Computed values

We ran harmonic phonons (r2SCAN+U, with PBEsol+U's Born charges) on Li2PbNiO4 [P4122] (element: Li) and found that its RMS displacement of Li along one axis at 0 K (r2SCAN+U) is 0.1022 Å and its RMS displacement of Li along one axis at 298 K (r2SCAN+U) is 0.174 Å.